Computed values

| formula | space group | case | functional | remark | result |
|---|---|---|---|---|---|
| SnPtLu | P$\bar{6}$2m, hexagonal | on the lattice of LaPtSn | DFT-PBE | - | calculated electronic band gap 0.00 eV |
| Cu$_{2}$Co | C2/m, monoclinic | - | MACE-MPA-0 (machine-learned potential) | without LO-TO splitting | ω$_{max}$(Γ) 244 cm^-1 |